Task: estimate the r2SCAN-D4//PBE0-D3(BJ) result for the gas-phase reaction InMe3(OMe2) → InMe3 + Me2O (remark: this method missed its lab check).
Answer: BDE_298 50.8 kJ/mol

Task: estimate the HSE06 on r2SCAN geometries result for an H atom (neighbours Ga at 1.57 Å (which has 3 O), Ga at 2.03 Å (4 O); nearest O at 2.39 and 2.60 Å) at interstitial H (charge -1; as H on metal; nearest metals Ga at 1.6 Å, Ga at 2.0 Å, In at 2.6 Å, Zn at 3.5 Å and Zn at 3.5 Å) in melt-quenched amorphous InGaZnO4 (quench rate 270 K/ps) (remark: such values missed their lab check, which had only other elements; a learned potential made the glass; usually not the lowest form at this charge).
Answer: nuclear quadrupole coupling constant C_Q of ²H 0.077 MHz and asymmetry η_Q of the quadrupole coupling tensor 0.26

Q: What does rev-vdW-DF2//r2SCAN+rVV10 give for the reaction O-H* + SiH3(NiPr2) → O-SiH3* + HNiPr2 (first ligand exchange) on α-cristobalite SiO2(101) with 4.9 single silanols per nm² (1.63 nm² cell) (remark: r2SCAN+rVV10 missed its lab check on barriers)?
A: The surface reaction barrier from the adsorbed reactant, E_act is 0.32 eV, the E_TS relative to separated reactants is -0.43 eV, the reverse barrier from the adsorbed products is 0.60 eV and the overall reaction barrier, maximum energy rise from any state to a subsequent state, including product desorption is 0.34 eV.

Task: estimate the r2SCAN+rVV10 result for GaMe3 adsorbed on fluorinated rutile TiO2(110), with 5.2 terminal F and 5.2 bridging F per nm² (coverage 0.87 per nm², intact) (remark: the gap nearly closes, so it's sensitive to the cell and method; the surface is metastable, as it has a lower form; at best metastable, as a reacted form is lower in r2SCAN+rVV10).
Answer: shortest nonbonded Ga···F distance between adsorbate Ga and surface F 2.89 angstrom and largest Δd(Ga-C) on adsorption 0.016 angstrom

Q: What does scalar-relativistic LDA give for an isolated pair of neutral K and Sc atoms (lowest electronic state found, relative to the separate atoms) (remark: not checked against measurements)?
A: The energy relative to the separated atoms at R = 0.2 Å is 7739.0 eV, the energy relative to the separated atoms at R = 0.25 Å is 4967.2 eV, the energy relative to the separated atoms at R = 0.3 Å is 3276.7 eV, the energy relative to the separated atoms at R = 0.35 Å is 2244.3 eV, the energy relative to the separated atoms at R = 0.4 Å is 1593.5 eV and the energy relative to the separated atoms at R = 0.45 Å is 1161.7 eV.

Task: estimate the rev-vdW-DF2 result for the band of the Si-H stretch of SiH bonded to three Si (one mode per cell) at the reacting site before the step SiH2Cl* → SiH* + HCl(g) (at two bonded surface atoms (Ge-SiH2Cl and Ge-H)) on otherwise H-covered Si(110) (1.3 nm² cell) (remark: not checked against measurements).
Answer: out-of-plane IR intensity per cell 10 km/mol

Q: What does DLPNO-CCSD(T)/CBS//B3LYP-D4 plus ωB97M-V/SMD solvation with no outer waters give for the aqueous-phase ligand exchange between [Hf(OH)4(H2O)2] and C3H4O4 yielding [Hf(C3H2O4)(OH)2(H2O)3] + H2O (ligand, in any protonation state: malonate) (remark: not checked against measurements, and ωB97M-V/SMD's mean absolute error on binding constants is 8.1 log units)?
A: The log K_eq at 25 °C is 8.7.

Task: estimate the DFT-PBEsol result for the band of the N-C stretch of CH3 bonded to N (mixed with the skeletal bend at Hf bonded to Ge and three N; N-C stretch of CH2 bonded to C and N; the higher in wavenumber of 2 such; one mode per cell) at the reacting site after the step Ge-H* + Hf(NEtMe)4 → Ge-Hf(NEtMe)3* + HNEtMe on H–Ge(100)(2×1) with one Ge–H bond per dimer atom (simulation cell of 1.3 nm²) (remark: not checked against measurements; the product may have lower forms).
Answer: out-of-plane IR intensity per cell 1.2 km/mol

Q: What does transition-state theory on r2SCAN+rVV10 give for MoCl5 adsorbed on a full inhibitor layer of bis(dimethylamino)dimethylsilane (bound by SiMe2(NMe2)2 → SiC4H12N* + C2H6N*; 1.3 per nm²), less one molecule per cell, on bare W(110) surface (supercell area of 1.48 nm²) (remark: not checked against measurements; with estimated vibrations)?
A: The Arrhenius desorption activation energy of the intact molecule at 400 °C is 6.54 eV, the log10 of the pre-exponential factor for molecular desorption in s⁻¹ at 400 °C is 18.7, the log10 of the first-order rate constant for molecular desorption in s⁻¹ at 250 °C is -44.3, the log10 of the first-order rate constant for molecular desorption in s⁻¹ at 400 °C is -30.3 and the log10 of the first-order rate constant for molecular desorption in s⁻¹ at 550 °C is -21.4.

Q: What does r2SCAN-D4//ωB97X-D3(BJ) give for dissociative electron attachment to gas-phase B(O)H yielding BH⁻ + O (remark: not checked against measurements)?
A: The thermochemical reaction threshold ΔE(0 K) is 9.32 eV.

Q: What does r2SCAN+rVV10 give for a free-standing (111) film of 5 cation layers cut from monoclinic (P21/c) Hf0.5Zr0.5O2 (Hf and Zr in alternate planes, with 6 H2O taken up on each face per 49 Å² cell) (remark: not checked against measurements; some molecules are loosely bound and turn easily; sensitive to the arrangement of H; the k-mesh can miss a band edge)?
A: The depth of the valence band maximum below the higher of the two surface vacuum levels is 6.16 eV, the ionization potential (IP) at the face with the lower vacuum level is 6.12 eV, the electron affinity of the surface with the higher vacuum level is 1.72 eV, the EA (lower-vacuum-level face) is 1.68 eV and the calculated band gap (counting any surface states) is 4.44 eV.

Q: What does transition-state theory on r2SCAN+rVV10 give for the reaction [C4H9O3P]H* + Ru(EtCp)2 → [C4H9O3P]Ru(EtCp)* + EtCpH (Ru(EtCp)2 = bis(ethylcyclopentadienyl)ruthenium) at a full inhibitor layer of butylphosphonic acid (bound by BuPO3H2 + OH* → PC4H10O3* + H2O; 1.4 per nm²), less one molecule per cell, on amorphous WO3 with 4.1 OH per nm² (a model of tungsten's native oxide) (1.46 nm² cell, gas at 10 Pa) (remark: not checked against measurements; one patch of a glass that a learned potential made; the product can fall back, so it assumes a further step that takes 1 s; with estimated vibrations)?
A: The log10 of net reaction events per site per second at 150 °C, disregarding competing reactions is -15.7, the log10 of net reaction events per site per second at 250 °C, disregarding competing reactions is -13.6 and the log10 of net reaction events per site per second at 350 °C, disregarding competing reactions is -10.7.